Simulation summary

compound, symmetry, functional, result
LaIr4Sn6, I-42m, r2SCAN meta-GGA, unscreened free-carrier plasma energy ħω_p 2.80 eV; lowest of the three principal unscreened plasma energies 1.33 eV; lowest plasmon energy 14.96 eV; percentage of solar radiation absorbed by an opaque slab 55 %; daylight transmission at 10 nm thickness 22 %; spectral width of the hyperbolic regime 0.28 eV
Pt9InSb2, P4/mmm, r2SCAN meta-GGA, unscreened free-carrier plasma energy ħω_p 2.58 eV; lowest of the three principal unscreened plasma energies 2.11 eV; lowest plasmon energy 22.34 eV; percentage of solar radiation absorbed by an opaque slab 44 %; daylight transmission at 10 nm thickness 10 %; spectral width of the hyperbolic regime 0.00 eV
Y2IrZn, P21/m, r2SCAN meta-GGA, unscreened free-carrier plasma energy ħω_p 3.45 eV; lowest of the three principal unscreened plasma energies 2.60 eV; negative of the ratio of the real to the imaginary part of the permittivity at 633 nm 0.23; percentage of solar radiation absorbed by an opaque slab 41 %; daylight transmission at 10 nm thickness 34 %; absorptive part ε2 of the interband dielectric function averaged from 800 to 2500 nm 39
Ba3Ag2Zn2, Immm, r2SCAN meta-GGA, unscreened free-carrier plasma energy ħω_p 3.34 eV; lowest of the three principal unscreened plasma energies 2.86 eV; lowest plasmon energy 7.39 eV; negative of the ratio of the real to the imaginary part of the permittivity at 633 nm 0.96; percentage of solar radiation absorbed by an opaque slab 35 %; daylight transmission at 10 nm thickness 44 %